HSE06 hybrid DFT predicts that AgGeH2SI3 [Cc] has a calculated direct band gap of 2.30 eV, a theoretical density of 3.80 g/cm³ and a ΔE vs. competing phases of 15 meV/atom.

r²SCAN+rVV10 gives Na₂LiBiO₄ [P2/c] a calculated direct band gap of 1.81 eV.

HSE06 hybrid DFT predicts that NaSr3SiS3 [P-42m] has a calculated direct band gap of 1.12 eV and a calculated band gap with SOC of 0.72 eV.

HSE06 hybrid DFT predicts that ordered RbInTe₁.₅Se₀.₅ [Fmm2] has a calculated direct band gap of 2.48 eV and a calculated band gap with SOC of 1.90 eV.

r²SCAN+D4 gives Al(TeO₃)(OH) [P2₁/m] a calculated direct band gap of 3.69 eV.

HSE06 hybrid DFT gives BiCuS [P1] a calculated direct band gap of 0.20 eV and a calculated band gap with SOC of 0.00 eV.

HSE06 hybrid DFT predicts that PdPt₃As₅P₃ [R3] has a calculated direct band gap of 1.06 eV and a calculated band gap with SOC of 0.37 eV.

HSE06 hybrid DFT predicts that Lu₂SeS₂ [C2/c] has a calculated direct band gap of 3.47 eV and a calculated band gap with SOC of 3.04 eV.

HSE06 hybrid DFT predicts that ZrAl4C4 [P-3m1] has a calculated direct band gap of 1.14 eV and a calculated band gap with SOC of 0.27 eV.

HSE06 hybrid DFT predicts that Tl₂HfO₃ [Pnma] has a calculated direct band gap of 1.93 eV and a calculated band gap with SOC of 1.80 eV.

HSE06 hybrid DFT predicts that Sb₁₆S₃F₄₂ [P1] has a calculated direct band gap of 4.06 eV and a calculated band gap with SOC of 3.94 eV.

r2SCAN meta-GGA gives CsK₂Ag₂H₄I₄F₅ [P-42m] a calculated direct band gap of 3.14 eV and a calculated band gap with SOC of 2.90 eV.

HSE06 hybrid DFT predicts that magnesium hexafluorostannate (MgSnF₆) [R-3] has a calculated direct band gap of 7.85 eV.

HSE06 hybrid DFT predicts that ordered W₀.₅Mo₀.₅Te₀.₅Se₁.₅ [Pmn2₁] has a calculated direct band gap of 1.07 eV, a calculated band gap with SOC of 0.73 eV, a theoretical density of 7.38 g/cm³ and a ΔE vs. competing phases of 35 meV/atom.

HSE06 hybrid DFT gives BeSnAs₂ [Pna2₁] a calculated direct band gap of 1.25 eV and a calculated band gap with SOC of 0.99 eV.

HSE06 hybrid DFT predicts that BaPbBi₄NiTiSi₁₂O₃₆ [P3] has a calculated direct band gap of 2.55 eV.

HSE06 hybrid DFT predicts that K₂BeSnSe₄ [I-42m] has a calculated direct band gap of 2.96 eV.

r²SCAN+U gives Sr₅V₃O₁₃ [P-3] a calculated direct band gap of 2.53 eV.

HSE06 hybrid DFT gives Cd4Se3S [Pmn21] a calculated direct band gap of 1.68 eV and a calculated band gap with SOC of 1.58 eV.

HSE06 hybrid DFT gives MoSi7Se8S7Cl [P1] a calculated direct band gap of 2.71 eV.

HSE06 hybrid DFT predicts that ordered CaHf₀.₅Ti₀.₅O₃ [Pc] has a calculated direct band gap of 4.40 eV and a calculated band gap with SOC of 4.36 eV.

HSE06 hybrid DFT gives Cs2AgVTeS3 [Cc] a calculated direct band gap of 2.16 eV and a calculated band gap with SOC of 1.88 eV.

r2SCAN meta-GGA predicts that CsLaThTiO₆ [P4/nmm] has a calculated direct band gap of 2.36 eV.

HSE06 hybrid DFT gives Cs₂CuAlCl₂F₄ [P2₁/m] a calculated direct band gap of 4.90 eV, a calculated band gap with SOC of 4.83 eV, a theoretical density of 2.78 g/cm³ and a ΔE vs. competing phases of 29 meV/atom.